DFT results

[LDA on r2SCAN+rVV10 geometries] freestanding (101)-oriented tetragonal Hf₀.₅Zr₀.₅O₂ (P42/nmc) thin film with a thickness of 6 cation layers, indexed on a 3.6 × 3.6 × 5.2 Å cell, Hf and Zr in alternate planes, bare, doped with 1 Ce for Hf per 45 Å² cell, dopants in the outermost cation layer (remark: the same calculation in r2SCAN+rVV10 missed its lab check): segregation energy from the film's middle (negative if favorable) = -1.067 eV per Ce